Crystal, Space group, System, measured, Theory, Calculated bandgap energy [eV]
ZnRuSr, "P-6m2, no. 187", -, -, HSE, 0.00
In3MgBa2, "Cm, no. 8", "(001) biaxial strain, ε = -0.75%", -, mBEEF, 0.00
ordered Cd0.25Hg0.75Te, "I-42m, no. 121", at 3 GPa, -, HSE, 0.48
HfGa2MgO6, "R3, no. 146", "+2.4% [11-20] uniaxial strain, lateral dimensions fixed", -, r2SCAN+D3(BJ)-ATM, 4.17
Cu3Au, "Pmm2, no. 25", cell parameters taken from AuAg3, "unstrained Cu3Au (Fm-3m): band gap = 0 eV (a metal, no gap)", HSE, 0.00
Fr2NbSeCl5, I4mm, +1.5% uniaxial strain along [001], -, HSE, 2.68
AlScPAs, "R3m, no. 160", "under biaxial strain of +1% in the (11-20) plane, other dimensions fixed", -, B1WC, 1.66
ordered Mg0.4Hg0.4Zn0.2S, "R3m, no. 160", -, -, HSE, 1.49
InHgPSe, "R3m, no. 160", -, -, HSE, 0.59
ordered Hf0.5Ti1.5SiC3, "P3m1, no. 156", -, -, OFR2, 0.84
NiTiSi4, "P4/mmm, no. 123", "under biaxial strain of +1.6% in the (100) plane, other dimensions fixed", -, HSE, 0.00
ordered Cd0.8Hg0.2S0.8Te0.2, "I-4m2, no. 119", -, -, HSE, 1.09
Sn2Mn2Ba, "I4/mmm, no. 139", -, -, LDA, 0.00
Hg5CdS2Se4, "P1, no. 1", -, -, HISS+SOC, 0.54
ordered MgS0.8Se0.2, "C2/m, no. 12", -, -, HSE, 3.37
boron oxide-II, -, -, B2O3 (amorphous): optical gap = 7.2 eV (UV absorption edge), LDA, 8.37
La4Ba3O9, "R-3, no. 148", -, -, SCAN+rVV10, 3.24
SrZnW2O8, I-4, -, -, DD-r2SCANH, 5.31
TlRb2I3, "Immm, no. 71", "under biaxial strain of +1.5% in the (001) plane, other dimensions fixed", -, TASK, 5.11
GaNi4Hf, "Cmmm, no. 65", -, -, HSE, 0.00
Mo5Ti3, "C2, no. 5", -, -, AM05, 0.00
NiK2Cl4, "P4/mmm, no. 123", -, -, HSEsol, 3.36
Ga3Al2BAs6, P3m1, "+1.6% biaxial strain in the (0001) plane, other dimensions held", -, r²SCAN, 0.24
ordered Ag2TiSe0.5S0.5Te2, "Cm, no. 8", -, -, optB88-vdW, 0.19